GaAlSb2 in No. 115, Ta replacing Ga, alloy with ordered site occupancies
functional: r2SCAN+rVV10
Ta–Sb nearest-neighbour bond length for charge +1: 2.71 Å
Δr(Ta) from the lattice site, q = +1: 0.04 Å
Ta–Sb nearest-neighbour bond length for charge 0: 2.73 Å
Δr(Ta) from the lattice site, q = 0: 0.03 Å

interstitial H near the interface of SiO2 with Al0.25Ga0.75N of either polarity, Al0.25Ga0.75N(0001) metal face/a-SiO2 interface 1, 3.6 Å into the SiO2, coordinated to 1 O at q = +1, to 1 Si at q = -1
functional: TASK
remark: one site in one model; one charge is only metastable; the defect moves or rebonds away from this site; not converged with the cell's size; its depth differs with its charge; the same calculation in HSE06 missed its lab check
defect transition level (+1/0) above EV of Al0.25Ga0.75N: 4.16 eV

(101) surface of α-cristobalite SiO2 with 4.9 Q³ silanols/nm², band of the O-H stretch of weakly hydrogen-bonded OH bonded to Hf and Si (one mode per cell) at the reacting site after the step B-O-H* + HfCl4 → B-O-HfCl3* + HCl (earlier: BCl3 binds at O-H and loses Cl as HCl, then H2O replaces the grafted group's Cl with OH, releasing HCl (twice)), cell area 1.6 nm²
functional: rev-vdW-DF2
remark: not checked against measurements; the product may have lower forms
out-of-plane IR intensity per cell: 56 km/mol

bare β-Si3N4 (0001) surface, C atom (bonded to 3 H and C; 2.0 Å above the adsorbate-free surface's top heavy atom; one of 2 alike) of intact adsorbed AlEt3, adsorption density 0.67 nm⁻²
functional: HSE06 ΔSCF on r2SCAN+rVV10 geometries
remark: not checked against measurements; the surface is metastable, as it has a lower form; at best metastable, as a reacted form is lower
C 1s binding energy shift relative to C bonded to 3 H and C in gas-phase AlEt3: 0.58 eV

diamond cubic Si in Fd-3m, Au on Si's site next to interstitial Fe, charge 0, spin 3/2, about Cs symmetry, nucleus: Au with 4 Si at 2.33 to 2.47 Å and 1 Fe at 2.56 Å, part of the defect, 2.56 Å from the atom with the most spin
functional: HSE06
net spin within the atom's Voronoi cell: -0.040 electrons
s-orbital spin population in the atom's PAW sphere: 0.001 electrons
p-projected spin magnetization within the atom's PAW sphere: -0.013 electrons
integrated d spin density inside the atomic PAW sphere: -0.027 electrons

a-InGaZnO (In:Ga:Zn = 2:1:2), O atom (neighbours Zn at 1.94 Å (which has 4 O), Zn at 1.95 Å (5 O), Zn at 1.96 Å (4 O), Zn at 2.02 Å (4 O)), pristine, quenched model 5, 1 eV broadening, energies calibrated against the measured ZnO peak
functional: r2SCAN with half a core hole
remark: not checked against measurements; a learned potential made the glass
absolute height of the 1st of 3 peaks in the oxygen K-edge absorption spectrum: 1.43 Mb
peak absorption cross section at the oxygen K edge (2nd peak out of 3): 1.14 Mb
photoabsorption cross-section σ at the 3rd of 3 O K-edge peaks: 0.52 Mb

bare Ge(100) with asymmetric dimers in a p(2×2) arrangement, reaction H2O → OH* + H* (dissociative adsorption), 1.28 nm² surface cell
functional: HSE06-D3(BJ)//r2SCAN+rVV10
remark: r2SCAN+rVV10 missed its lab check on barriers
Ea from the adsorbed state: 0.94 eV
relative energy of the transition state (zero = separated reactants): 0.37 eV
reverse barrier height Eb,rev: 1.26 eV

2H-MoS2 (P63/mmc) with I on 1% of the S sites (3.7×10²⁰ cm⁻³), bulk layered crystal, periodic array of neutral dopants, at the undoped r2SCAN+rVV10 lattice, no spin-orbit coupling
functional: TASK on r2SCAN+rVV10 geometries
remark: not checked against measurements; its carriers are neither clearly free nor bound
magnetic moment per dopant atom: 0.97 μ_B
local magnetization on I: 0.05 μ_B
spin moment on the atoms adjacent to I: 0.76 μ_B

Cl loss from NiCl2* to give NiCl* and Cl* on the Si-terminated (111) facet of NiSi2 already carrying 6.1 I adatoms per nm², surface cell area 1.15 nm²
functional: harmonic transition-state theory on optB88-vdW//rev-vdW-DF2
remark: the same calculation in rev-vdW-DF2 missed its lab check on clean surfaces' barriers; a bond is so stretched that an adsorbate may be little more than its pieces; further bonds break past the saddle
log10(k1/s⁻¹), forward step, T = 200 °C: 11.0
log10(k1/s⁻¹), forward step, T = 300 °C: 11.3
log10(k1/s⁻¹), forward step, T = 400 °C: 11.4

Mg-Hf co-doped wurtzite AlN with 16.7% Mg and 16.7% Hf on the cation sites, (0001)-oriented film at +1% epitaxial strain, biaxial, one Al32Mg8Hf8N48 special quasirandom structure, uniform switching through the hexagonal layered (h-BN-type) phase
functional: r2SCAN+rVV10
remark: not checked against measurements
polarization switching barrier: 191.8 meV per formula unit
total energy change on polarization reversal with the dopant configuration frozen: -6.1 meV per formula unit
½ΔP on switching, c-axis component: 109.9 μC cm⁻²

clean diamond(100)-(2×1) surface with symmetric dimers, O atom (in C5H7O2; bonded to C, and to C of the surface) of reacted acetylacetone (enol) (split into C5H7O2 (on C) and H (on C)), adsorption density 0.99 nm⁻²
functional: r2SCAN+rVV10
remark: other products may be lower
d(O–C): 1.44 Å
adsorbate–substrate bond distance d(O–C): 1.41 Å
z coordinate relative to the highest non-hydrogen atom of the slab without adsorbate: 1.4 Å

AlCl adlayer on Al-terminated NiAl(100), surface cell area 1.0 nm²
functional: rev-vdW-DF2
remark: not checked against measurements
integral adsorption energy per adsorbate at 1.0 nm⁻² (negative if bound): -2.64 eV
integral adsorption energy per adsorbate at 3.0 nm⁻² (negative if bound): -2.49 eV
integral adsorption energy per adsorbate at 4.0 nm⁻² (negative if bound): -2.45 eV
integral adsorption energy per adsorbate at 5.0 nm⁻² (negative if bound): -2.37 eV
integral adsorption energy per adsorbate at 6.0 nm⁻² (negative if bound): -2.32 eV
integral adsorption energy per adsorbate at 7.0 nm⁻² (negative if bound): -2.27 eV

P21/c polymorph of ZrO2 with an overall cation-site Al occupancy of 12.5%, a compensating O-site vacancy fraction of 3.12% and the dopants ordered to fill contiguous cation planes one at a time, perpendicular to the polar polymorph's c axis, Zr28Al4O62 cell at its equilibrium lattice parameters
functional: HSE06 on r2SCAN+rVV10 geometries
remark: not checked against measurements; the polar phase is strongly distorted; the monoclinic phase is strongly distorted
ΔE relative to the polar Pca2_1 phase: -42.3 meV per formula unit

gas-phase dissociative electron attachment e⁻ + Pd(MeCp)(allyl) → Pd(MeCp) + allyl⁻
functional: B2GP-PLYP-D3(BJ)//ωB97X-D3(BJ)
remark: not checked against measurements
thermochemical threshold at 0 K: 2.92 eV

reactant complex (RC) of the protolysis RhCl3(g) + PH3(g) → Rh(PH2)Cl2(g) + HCl(g), S = 0
functional: ωB97X-D3(BJ)
H-Cl bond distance (bond that forms during the reaction): 3.11 Å
Mayer bond index of the H-Cl bond that the reaction creates: 0.00

monoclinic HfO2 in P21/c, Al on Hf's site next to Sn on Hf's site, charge 0, spin 1/2, about C1 symmetry, nucleus: Sn with 7 O at 2.03 to 2.37 Å, part of the defect, 2.28 Å from the atom with the most spin
functional: DD-PBE0 on HSE06 geometries
remark: a lower, rearranged state exists
net spin within the atom's Voronoi cell: -0.005 electrons